{"formula": "bare TiN(100)", "case": "reaction MoO2Br2 → MoO2Br* + Br* at a full inhibitor layer of acetylacetone (enol) (bound by Hacac → C5H7O2* + ½ H2; 3.4 per nm²), less one molecule per cell,, 1.78 nm² cell, gas at 10 Pa", "xc": "transition-state theory on rev-vdW-DF2//r2SCAN+rVV10", "remark": "not checked against measurements; from a constrained structure, not a true saddle; the top may be a constrained point on the way into the layer; with estimated vibrations", "log10 of the reverse rate constant in s⁻¹ (400 °C)": -12.1, "log10 of the reaction probability per collision (400 °C)": -1.7}
{"formula": "bare (110) face of tungsten", "case": "reaction Hf(NMe2)4 → C8H23HfN4* + H* (by C-H scission; Hf(NMe2)4 = tetrakis(dimethylamido)hafnium) at a full inhibitor layer of butylsilane (bound by SiH3(nBu) → SiC4H11* + ½ H2; 4.7 per nm²), 10 Pa gas pressure, 1.48 nm² cell", "xc": "transition-state theory on optB88-vdW//r2SCAN+rVV10", "remark": "not checked against measurements; a product has no bond to the surface, and might desorb; with estimated vibrations", "log10 of the reverse rate constant in s⁻¹ (250 °C)": 2.9}